Calculated properties

Within HSE06 ΔSCF, a Si atom (bonded to 2 O at 1.64 to 1.65 Å and 2 Si at 2.32 to 2.34 Å; 0.7 Å from the defect's centre; 0.9 Å into the Si from the interface) at a regular Si-Si bond with added H (charge 0; spin moment 1 μB; 0.5 Å into the Si from the interface) in a stack of SiO₂ on (001) silicon (model 3) (remark: atoms' shifts narrowly missed their lab check; one small model of the interface; the mean of any spin-split line; the passivant doesn't stay bonded at the defect; the named bond stays whole, and another breaks; the frozen core made Si's shifts 12% too large in test molecules) is found to have an E_B(Si 2p, with defect) − E_B(Si 2p, same atom without defect) of 0.09 eV.
A Si atom (bonded to 3 Si at 2.34 to 2.36 Å and 1 Ge at 2.39 Å; 8.7 Å into the Si0.75Ge0.25 from the interface) in a stack of SiO₂ on Si₀.₇₅Ge₀.₂₅(110) pseudomorphic to Si was studied in HSE06 ΔSCF (remark: atoms' shifts narrowly missed their lab check; one small model of the interface; the frozen core made Si's shifts 12% too large in test molecules), where its Si 2p BE shift (reference: mean peak position inside the Si₀.₇₅Ge₀.₂₅) equals 0.01 eV.